GFN1-xTB (tight binding) predicts that fluorite-type cobalt disilicide ((110)-plane biaxial strain: -1.5%) (remark: without LO-TO splitting) has a highest zone-center phonon of 358 cm-1.
DFT (r2SCAN) predicts that HfSrSb2S2 in P4mm (remark: without LO-TO splitting) has a highest zone-center phonon of 286 cm-1.
HSE06@PBE predicts that rhombohedral dibismuth triselenide in R-3m has a calculated band gap of 0.52 eV. Experimentally, Bi2Se3 (R-3m) has a band gap of 0.27 eV (tetradymite, 298 K).
rigid-ion Morse (force field) predicts that GeSnO4 in Cmmm (+1.5% uniaxial strain along [010]) has an energy relative to the unstrained cell of 3.245 meV/atom and a uniaxial stress, positive in tension of 6.457 GPa.
PBE+D3(BJ) predicts that GaIn3Se3S in P3m1 (remark: without LO-TO splitting) has a highest zone-center phonon of 275 cm-1.
PET-OMat-S (machine-learned potential) predicts that HgCdSTe in P3m1 (under biaxial strain of +2% in the (0001) plane, other dimensions fixed) (remark: without LO-TO splitting) has a highest zone-center phonon of 230 cm-1.
PBE+rVV10L predicts that MgNaKF4 in I4mm ((001)-plane biaxial strain: -3.6%) (remark: doubtful) has a hole mass (harmonic mean over directions) of 3.760 m_e.
DFT (LDA) predicts that W4S3Se5 in Pm (+1.2% [010]/[001] shear strain) has a hole mass (harmonic mean over directions) of 0.777 m_e, an energy relative to the unstrained cell of 0.176 meV/atom and a shear stress of 0.252 GPa.